rev-vdW-DF2 run on otherwise H-terminated Si(110), band of the antisymmetric Si-Cl stretch of Cl bonded to Si (2 modes per cell) at the reacting site after the step SiCl4(g) → SiCl3* + Cl* (at two bonded surface atoms (bare Si and bare Si)), simulation cell of 1.3 nm² (remark: not checked against measurements; the product may have lower forms) finished: infrared intensity I_⊥ (per cell, field perpendicular to the surface plane) = 0.1 km/mol
r2SCAN+rVV10 run on bare Ru(0001), band of the skeletal bend at CH bonded to two C and Ru (mixed with the skeletal bend at C bonded to two C and N; 2 modes per cell) at the reacting site after the step aniline → NHPh* + H* (aniline dissociates at a bond to H), 1.0 nm² cell (remark: not checked against measurements; the product may have lower forms) finished: infrared intensity I_⊥ (per cell, field perpendicular to the surface plane) = 0.2 km/mol
GGA-PBEsol run on β-Si3N4(0001) with 6.0 OH and 6.0 NH per nm², band of the antisymmetric C-H stretch of CH3 bonded to N (the higher in wavenumber of 2 such; 3 modes per cell) at the reacting site after the step O-H* + Hf(NMe2)4 → O-Hf(NMe2)3* + HNMe2, 1.5 nm² cell (remark: not checked against measurements; the product may have lower forms; rough, from few k-points) finished: IR intensity per cell summed over both in-plane directions = 47 km/mol
GGA-PBEsol run on α-cristobalite SiO2(101) surface with 4.9 single silanol groups per nm², band of the torsion of OH bonded to Si (2 modes per cell) at the reacting site before the step Zr-O-H* + HfCl4 → Zr-O-HfCl3* + HCl (earlier: ZrCl4 binds at O-H and loses Cl as HCl, then H2O replaces the grafted group's Cl with OH, releasing HCl (three times)), simulation cell of 1.6 nm² (remark: not checked against measurements; rough, from few k-points) finished: IR intensity per cell summed over both in-plane directions = 230 km/mol
HSE06-D3(BJ) run on AlN(10-10) passivated with one NH2 group on every outermost Al and one H atom on every outermost N, band of the rock of NH2 bonded to Al (the lower in wavenumber of 2 such; 2 modes per cell) at the reacting site after the step N-H* + HfCl4 → N-HfCl3* + HCl, simulation cell of 0.9 nm² (remark: not checked against measurements; this method's intensities are noisy here, and weak ones by twofold or more; the product may have lower forms; less sure, as it couples to atoms that were held) finished: infrared intensity I_⊥ (per cell, field perpendicular to the surface plane) = 0.9 km/mol
r2SCAN+rVV10 run on clean (111) surface of iridium, band of the C-H stretch of CH3 bonded to N (the higher in wavenumber of 2 such; 4 modes per cell) at the reacting site after the step Hf(NMe2)4 → Hf(NMe2)3* + NMe2*, simulation cell of 1.0 nm² (remark: not checked against measurements; the product may have lower forms) finished: infrared intensity I_⊥ (per cell, field perpendicular to the surface plane) = 67 km/mol
rev-vdW-DF2 run on amorphous InGaZnO4 with 6.9 OH per nm², band of the Ga-O stretch of O bonded to two Ga and In (mixed with the In-O stretch of O bonded to two Ga and In; one mode per cell) at the reacting site after the step O-GaMe2* + H2O → O-GaMe(OH)* + CH4 (earlier: GaMe3 binds at O-H and loses Me as CH4), 1.2 nm² cell (remark: not checked against measurements; one small patch, and a learned potential made the glass; the product may have lower forms) finished: infrared intensity I_⊥ (per cell, field perpendicular to the surface plane) = 14 km/mol
rev-vdW-DF2 run on otherwise H-covered Ge(110), band of the Ge-H stretch of GeH bonded to three Ge (one mode per cell) beside the reacting site before the step GeH4(g) → GeH3* + H* (at two bonded surface atoms (bare Ge and bare Ge)), 1.4 nm² cell (remark: not checked against measurements) finished: infrared intensity I_⊥ (per cell, field perpendicular to the surface plane) = 15 km/mol
GGA-PBEsol run on Si0.5Ge0.5(100) with OH bonded to each dimer's Si and H bonded to its Ge, alternating from side to side along the dimer row, band of the antisymmetric Mo-O stretch of O bonded to Mo (one mode per cell) at the reacting site after the step O-H* + MoO2Cl2 → O-MoO2Cl* + HCl, simulation cell of 1.2 nm² (remark: not checked against measurements; one random arrangement of the alloy; the product may have lower forms; rough, from few k-points) finished: IR intensity per cell summed over both in-plane directions = 270 km/mol
rev-vdW-DF2 run on bare α-Al2O3(0001), band of the torsion of CH3 bonded to Si (the lower in wavenumber of 2 such; one mode per cell) at the reacting site after the step SiMe3Cl → SiMe3* + Cl*, 1.4 nm² cell (remark: not checked against measurements; other bonds also changed, which the equation doesn't show; the product may have lower forms) finished: infrared intensity I_⊥ (per cell, field perpendicular to the surface plane) = 0.9 km/mol
r2SCAN+rVV10 run on monoclinic HfO2(001) surface after amination, with 3.8 bridging NH2 per nm² and 3.8 bridging OH per nm², band of the bend of OH bonded to two Hf (the higher in wavenumber of 2 such; 3 modes per cell) at the reacting site before the step N-H* + HfCl4 → N-HfCl3* + HCl, simulation cell of 1.1 nm² (remark: not checked against measurements) finished: infrared intensity I_⊥ (per cell, field perpendicular to the surface plane) = 1.3 km/mol
r2SCAN+rVV10 run on bare monoclinic ZrO2(-111), band of the antisymmetric deformation of CH3 bonded to N (mixed with the umbrella of CH3 bonded to N; the lower in wavenumber of 2 such; one mode per cell) at the reacting site after the step SiMe3(NMe2) → SiMe3* + NMe2*, 1.3 nm² cell (remark: not checked against measurements; the product may have lower forms) finished: infrared intensity I_⊥ (per cell, field perpendicular to the surface plane) = 2.7 km/mol
rev-vdW-DF2 run on clean (110) surface of molybdenum, band of the twist of NH2 bonded to Mo and N (mixed with the rock of NH2 bonded to Mo and N; one mode per cell) at the reacting site after the step N2H4 → NHNH2* + H* (N2H4 dissociates at a bond to H), simulation cell of 1.1 nm² (remark: not checked against measurements; the product may have lower forms) finished: infrared intensity I_⊥ (per cell, field perpendicular to the surface plane) = 0.0 km/mol